First-principles data

Crystal & Symmetry & System & Method & Remark & Result \\
\hline
RbAuS$_2$ & Pmmm & constrained to the KAuS$_2$ lattice & TPSS & - & calculated min. direct gap 1.132 eV \\
Al$_8$Ge & I4/mmm & - & r²SCAN & - & DOS near E$_F$ (about ±0.2 eV) 0.378 states/eV per atom \\
Ge$_5$Si & I-4m2 & +1.6% equibiaxial strain in (001) & r²SCAN & - & average volume per atom 22.8 A^3/atom \\
In$_2$GeTe & I-42d & +1.6% equibiaxial strain in (001) & PET-MAD-S 1.6 (machine-learned potential) & without LO-TO splitting & top zone-centre optical mode 237 cm-1 \\
Hf2ZnGa3 & R-3m & - & r²SCAN & - & mass density 10.66 g/cm3; mean distance to the closest neighbouring atom 2.720 angstrom; lattice parameter a 5.215 angstrom; c 12.53 angstrom; average Hf-site bond length (16 nearest neighbors) 3.072 angstrom \\
Ba2SrHf2O7 & I4/mmm & - & WC & - & average volume per atom 15.3 A^3/atom \\
Ba$_2$CdF$_6$ & Immm & - & MS0 & doubtful & directionally averaged hole effective mass (harmonic mean) 4.834 m_0 \\
CsAgHgSe2 & I-4m2 & - & LAK & - & ΔE$_f$ -0.56 eV/atom \\
MoTi$_3$C$_4$ & I4/mmm & - & rev-vdW-DF2 & doubtful: it includes the strain energy of another functional's geometry & ΔE$_f$ -0.80 eV/atom \\
TiPtCu & P-6m2 & - & HSE & - & bulk modulus 188 GPa \\
AgIrCuAl$_3$ & P2/m & - & GGA-PBEsol & - & longitudinal wave velocity of the polycrystalline aggregate 5.215 km/s; shear sound speed (polycrystalline) 2.803 km/s; elastic-constant Debye temperature T$_D$ 364.1 K \\
LaPdMnGe2 & I-4m2 & at 10 GPa & DFT-LDA & - & DOS near E$_F$ (about ±0.2 eV) 0.788 states/eV per atom; largest atomic spin magnetic moment 0.000 μ_B \\
BaCdOPo & P6$_3$mc & +2.25% equibiaxial strain in (10-10) & r²SCAN & doubtful & ε(0) 13.7 \\
ordered AlSe$_{0.5}$S$_{0.5}$ & R3m & constrained to the In$_2$SeS lattice & GGA-PBEsol & - & mean distance to the closest neighbouring atom 2.627 angstrom; average Al-site bond length (6 nearest neighbors) 2.957 angstrom \\
In$_3$As$_2$Sb & Pmn2$_1$ & - & GGA-PBEsol & - & ΔE$_f$ -0.14 eV/atom \\
WAg$_2$Ni & P4/mmm & - & r²SCAN+rVV10 & - & DOS near E$_F$ (about ±0.2 eV) 1.099 states/eV per atom; mean magnitude of the group velocity on the Fermi surface 3.045 10⁵ m/s \\
AgAuS$_2$ & C2/m & - & vdW-DF3-opt1 & - & average volume per atom 19.9 A^3/atom \\
ordered RbCl$_{0.25}$Br$_{0.75}$ & Pm-3m & uniaxial strain ∥ [110]: +2.4%, transverse dimensions constant & PBEsol+D3(BJ) & - & strain energy per atom 1.794 meV per atom; uniaxial stress (tension positive) 0.624 GPa \\
GeSi5C5Sn & P3m1 & at 5 GPa & HSE & - & calculated VBM–CBM gap 0.00 eV \\
Hg2SeTe & R3m & - & GGA-PBEsol & - & average volume per atom 31.6 A^3/atom \\
LiCdPTe$_4$ & I-4 & - & r²SCAN & without LO-TO splitting & top zone-centre optical mode 353 cm-1 \\
Ta3In3Al2 & P-62m & - & GGA-PBEsol & - & lowest optical phonon frequency at Γ (imaginary shown as negative) 56.08 cm-1 \\
ScInCO & R-3m & - & GGA-PBEsol & - & bulk modulus 148 GPa \\
Rh$_2$In$_3$ & P-3m1 & at a pressure of 8 GPa & GGA-PBEsol & - & lowest optical phonon frequency at Γ (imaginary shown as negative) 113.9 cm-1 \\